Calculated properties

According to BEEF-vdW on rescaled rev-vdW-DF2 geometries, H in place of one Al atom in the top plane of the Al-terminated NiAl(100) surface (H sits at the side of the vacancy, whose formation is included) (remark: the same calculation in rev-vdW-DF2 missed its lab check on pure metals; metastable, as the impurity lies lower away from the site) has an energy change on moving the impurity to this site from an equivalent site 5.7 Å below the surface of -1.90 eV.